Calculated properties

crystal; symmetry; system; method; remark; result
Ga2Te5; I4/m; +2.25% axial strain in the [100] direction; r²SCAN; -; "strain energy Es 1.840 meV atom⁻¹; uniaxial stress σ (positive in tension) 0.788 GPa"
Zn4AgInY6; I4/mmm; -; WC; -; calculated bandgap 0.00 eV
Cs3RbNa2Sb2; P3m1; -; GGA-PBEsol; -; average electron effective mass 0.14 m_e
WIr3O8; Immm; -; TPSS; -; calculated bandgap 0.00 eV
V2TiSb; Ama2; -; revTPSS; doubtful: it includes the strain energy of another functional's geometry; formation energy per atom -0.33 eV per atom
Sc2PSe; P4/mmm; at the lattice parameters of Sc2AsSe; GGA-PBEsol; -; calculated bandgap 0.00 eV
PtRhTa; Imm2; -; AM05; -; formation energy per atom -0.61 eV per atom
AgYSrSe3; Cmcm; -; BEEF-vdW; -; average electron effective mass 0.72 m_e
ZnCdMg2Te4; Pmm2; under +3.38% shear between [010] and [100]; HSE; -; calculated bandgap 2.34 eV
Bi2HfBa; R-3m; (0001) in-plane biaxial strain of -2%; r²SCAN; -; volume 33.5 A^3/atom
CaLiAs; P6_3/mmc; at the lattice parameters of LiSrAs; GW (G0W0 from HSE06); -; calculated bandgap 2.10 eV
ZnPbCdMgSe4; I-4; +1% axial strain in the [110] direction; HSE12s; -; calculated bandgap 1.90 eV
Al2NaLiS4; I-4; -; TM; -; formation energy per atom -1.28 eV per atom
Ga4Ta2Zr; I4/mmm; -; GGA-PBEsol; -; volume 16.7 A^3/atom
Nb6CN5; P-31m; -; GGA-PBEsol; -; "lowest optical phonon frequency at Γ (imaginary shown as negative) 169.1 cm^-1; ρph(300 K) in the ab plane 21.93 μΩ cm; phonon-limited resistivity along the c axis at 300 K 14.62 μΩ cm; λ 0.308; electronic mean free path at T = 300 K 8.958 nm"
gamma′-Ni4N; -; (001) in-plane biaxial strain of -2.4%; OFR2; -; calculated bandgap 0.00 eV